First-principles data

We ran PBEsol on AgO2RbSTl4 (P4/mmm) (remark: doubtful: the cell and its end members may not have kept one structure) and found that its mixing energy relative to Rb5AgO2S and Tl5AgO2S in the P4/mmm structure is 3.631 meV atom⁻¹. We ran LAK on AgO2Rb2STl3 (Pmm2) (remark: doubtful: it includes the strain energy of another functional's geometry) and found that its mixing energy relative to Rb5AgO2S and Tl5AgO2S in the P4/mmm structure is -28.14 meV atom⁻¹.